Crystal; Symmetry; System; Theory; Remark; Result
Ge3Se4O2; #1; (010) in-plane biaxial strain of -2.4%; DFT (PBEsol); -; total (electronic + ionic) dielectric constant 14.0
Al3InS4Se2; Cm; -; HSE06 hybrid DFT; doubtful: it includes the strain energy of another functional's geometry; mixing energy relative to In2S2Se and Al2S2Se in the I41md structure -1.974 meV atom⁻¹
V6In2N (vanadium indium nitride); #225; -; DFT (PBEsol); -; lowest zone-centre optic mode frequency (negative when imaginary) 108.5 1/cm
Rh5Ni intermetallic; #123; uniaxial ε_[001] = +2%, ε_⊥ = 0; r2SCAN meta-GGA; without LO-TO splitting; highest-frequency Γ mode without LO–TO splitting 237 1/cm
LiTaOsGe; F-43m; -; PET-OMat-S+D3(BJ) (machine-learned potential); -; mean atomic volume 14.1 Å³ per atom
Cs2HgPo2; #12; -; PBEsol+D3; -; electron band mass 0.25 m0
Sr6S5Se; #12; (001)-plane biaxial strain: +2.25%, cell clamped out of plane; r2SCAN meta-GGA; -; lowest zone-centre optic mode frequency (negative when imaginary) 90.21 1/cm
ordered Mg0.75Hg0.25O; #47; -; SevenNet-0 (machine-learned potential); -; ΔH_f -2.00 eV per atom
MnFe2Sn3 intermetallic; #65; -; MACE-MPA-0 (machine-learned potential); -; mean atomic volume 18.3 Å³ per atom
MgZnHg2SeTe3; #25; -; r2SCAN-L; -; ΔH_f -0.45 eV per atom
MgZn2SSe2; #119; (100) in-plane biaxial strain of +3%; HSE06 hybrid DFT; -; theoretical bandgap energy 2.66 eV
MoPtNi2; Pmm2; -; WC; doubtful: it includes the strain energy of another functional's geometry; total-energy difference E − E_I-4m2 56.09 meV atom⁻¹